Calculated properties

## surface-bound Si2H6 on silicon-terminated NiSi2(111)
rev-vdW-DF2 results
zero-point energy change on adsorption: 0.02 eV
net Bader charge on the adsorbate: -0.04 e
work function change on adsorption (one adsorbate per 1.15 nm²): -0.04 eV
highest harmonic wavenumber of the adsorbate: 2150 cm-1

## Ru(Me-amd) adsorbed on Ru(0001), Me-amd: N,N'-dimethylacetamidinate
rev-vdW-DF2 results
remark: this method missed its lab check
formation energy (against Ru(s), CH4(g), NH3(g) and H2(g)): 4.09 eV

## alpha-quartz SiO2 (space group P3221), nearest-neighbor P_Si–S_O pair, charge +1, atom: O with 1 P at 1.53 Å and 1 Si at 1.69 Å, 1.5 Å from the defect
HSE06 ΔSCF on r²SCAN geometries results
remark: such values missed their lab check
core-level O 1s binding-energy shift (relative to the perfect crystal): 2.29 eV

## pristine CoSi2(111) terminated by a complete Si–Co–Si triple layer, N atom (bonded to 2 C and Sn) of intact adsorbed Sn(NMe2)4, coverage 0.91 per nm²
r²SCAN on r²SCAN+rVV10 geometries results
remark: partly dissociated, with a bond stretched by over 18%; at best metastable, as a reacted form is lower; the hole is probably overscreened in this small cell; a charge-transfer final state, so the main line may lie higher
Bader charge of N (with the core hole, counting its charge): -1.17 e
adsorbate's gain of Bader electrons with the core hole (which overstates the charge transfer): 0.65

## gaseous Y(tBu)3
PBE0-D3(BJ) results
Y-C distance (centre to ligand): 2.335 Å
intrinsic atomic orbital charge on the central Y: 1.13 e
Bader charge on the central Y: 1.90 e

## NH2(ads) → NH(ads) + H(ads) on the Ni(111) surface
rev-vdW-DF2 results
remark: not checked against measurements
reaction energy (each species adsorbed separately): -0.38 eV

## gas-phase reaction WH2Cp2 → WHCp2 + H
a collision-limit estimate on ωB97M-V//PBE0-D3(BJ) with Lindemann falloff results
remark: not checked against measurements
log10 of an upper bound on the rate constant in s⁻¹ (300 °C, in 100 Pa of N2): -10.7

## m-ZrO2(-111) surface hydroxylated with 4.5 bridge-bonded OH per nm², reaction O-H* + BCl3 → O-BCl2* + HCl (first ligand exchange), 1.33 nm² cell
RPBE//r²SCAN+rVV10 results
remark: not checked against measurements
adsorption energy before reaction (negative if bound): -1.07 eV
reaction energy (from the separated reactants to the separated products, at the best site found): -1.33 eV

## 1T-TiTe2 (space group P-3m1)
PBEsol results
remark: without dispersion, so weakly bound layers or chains may lie too far apart; the lattice has imaginary phonons at 295 K in one or more functionals
lattice constant a: 3.699 Å
lattice constant c: 6.436 Å
observed: a = 3.782 Å (CdI2 type, X-ray diffraction)

## w-Al0.67Sc0.33N:Lu with Lu at 8.33% of cation sites, stress-free, one quasi-random Al28Sc16Lu4N48 cell, lowest unconstrained path found for polarization reversal in 48 formula units
r²SCAN+rVV10 results
remark: not checked against measurements
switching barrier: 60.6 meV per formula unit

## product complex of the gas-phase abstraction WH2Cp2 + H → WHCp2 + H2, doublet
ωB97X-D3(BJ) results
W-H distance (bond that the reaction breaks): 3.32 Å
W-H Mayer bond order (bond that the reaction breaks): 0.03
H-H distance (bond that the reaction forms): 0.76 Å
H-H Mayer bond order (bond that the reaction forms): 0.97

## a-InGaZnO (In:Ga:Zn = 4:2:3), O atom (bonded to 2 In and 1 Zn; 2.62 Å from the defect) at an O vacancy holding two H (charge 0; as two H on metals; the missing O was bonded to 4 In; nearest metals In at 2.1 Å, In at 2.2 Å, In at 2.6 Å, In at 2.6 Å and In at 3.3 Å)
r2SCAN results
remark: not checked against measurements; a learned potential made the glass; with the core hole its sign may differ
initial-state O 1s binding-energy shift (relative to its element's mean in the defect-free film): -0.30 eV
initial-state O 1s binding-energy shift (relative to the same atom without the defect): 0.33 eV

## supported Ir_3 cluster on bare α-Al2O3(0001), lowest form found, unreacted with the surface
rev-vdW-DF2 results
remark: the same calculation in r2SCAN+rVV10 missed its lab check; the flat form isn't level
binding energy per atom against isolated adatoms (positive if bound): 2.12 eV
energy to detach one atom as an isolated adatom: 3.11 eV
energy per atom relative to the bulk metal: 3.24 eV
binding energy per atom against free atoms (positive if bound): 4.47 eV

## c-Si, nearest-neighbor v_Si–H_i pair, net spin 0 μB at charge +1 and 1 μB at charge 0
r2SCAN results
remark: the carrier changes its orbital on the way; from an extrapolated curve; such barriers missed their lab check, and real ones can be far lower
classical capture barrier from the configuration-coordinate curves (electron capture at charge +1): 0.93 eV

## aqueous cleavage of the Al-O bond of Al(OH)2(H2O)-OAl(OH)2(H2O) (a cluster model of Al2O3) by oxalic acid, 3 further explicit waters, etchant at 1 mol/L, a path on which the metal first binds the new group
ωB97M-V/SMD//B3LYP-D4 results
remark: this method missed its lab check; the metal has fewer neighbors than in many solids, so may react far more easily than its film; the metal may hold too few waters; ωB97M-V's barriers on metals are below measured ones; forms with a further bridge, which can be much lower, were left out
Gibbs energy barrier at 25 °C (largest rise from the reactants or any minimum reached first): 78.7 kJ/mol
log10 of the Eyring rate per bond in s⁻¹ (25 °C, 1 mol/L of etchant): -1.0

## clean W(110) surface, tetrakis(ethylmethylamido)hafnium adsorbed on a full inhibitor layer of butanethiol (bound by BuSH → C4H9* + S* + ½ H2; 2.7 per nm²), 1.48 nm² cell
transition-state theory on rev-vdW-DF2//r²SCAN+rVV10 results
remark: not checked against measurements; its electronic state is in doubt; with estimated vibrations
Arrhenius activation energy of molecular desorption (250 °C): 0.86 eV
log10 of the rate constant of molecular desorption in s⁻¹ (150 °C): 10.2
log10 of the rate constant of molecular desorption in s⁻¹ (250 °C): 12.2